orthorhombic ordered Ti$_{0.5}$Hf$_{0.5}$O$_{2}$ (space group Cmmm, No. 65); PBEsol; longest O–neighbour distance in the first coordination sphere 2.089 Å
monoclinic Ti$_{2}$WHfO$_{8}$ (space group Cm, No. 8), +1.5% uniaxial strain along [010]; r2SCAN; longest O–neighbour distance in the first coordination sphere 2.297 Å; mean lateral strain ε$_{lat}$ -0.401 %
orthorhombic AlGaZnO$_{4}$ (space group Imma, No. 74), +1.5% biaxial strain in the (100) plane; r2SCAN; longest O–neighbour distance in the first coordination sphere 2.017 Å; strain perpendicular to the (100) plane -0.998 %
CrMnO4 (space group Cmmm), +0.8% uniaxial strain along [001]; PBE; longest O–neighbour distance in the first coordination sphere 1.914 Å; mean lateral strain ε$_{lat}$ -0.244 %
o-HfO$_{2}$ (space group Pca2$_{1}$, No. 29), +0.75% biaxial strain in the (001) plane; PBE; longest O–neighbour distance in the first coordination sphere 2.298 Å; strain perpendicular to the (001) plane -0.410 %
monoclinic WHfLi$_{2}$O$_{6}$ (space group C2, No. 5), -1.6% uniaxial strain along [001]; PBE; longest O–neighbour distance in the first coordination sphere 2.180 Å; mean lateral strain ε$_{lat}$ -0.078 %
triclinic H$_{2}$PbAlO$_{2}$F$_{3}$ (space group P$\bar{1}$, No. 2), +2.4% biaxial strain in the (001) plane; PBE; longest O–neighbour distance in the first coordination sphere 0.981 Å; strain perpendicular to the (001) plane -1.397 %
orthorhombic GeHf$_{2}$O$_{6}$ (space group C222, No. 21), at 1 GPa; PBEsol; longest O–neighbour distance in the first coordination sphere 1.927 Å; dilatation ΔV/V -1.216 %